Simulation summary

We ran DFT-r2SCAN on Li4MgCd2ZnTe4Br4 (Pmc21) and found that its net magnetization is 0.00 μ_B/atom.